{"formula": "tetragonal K2ZnGeTe4", "sg": "I-42m", "xc": "r2SCAN+rVV10", "formation energy [eV/atom]": -0.72}
{"formula": "monoclinic AgAuI4", "sg": "C2/c", "xc": "r2SCAN+rVV10", "formation energy [eV/atom]": -0.14}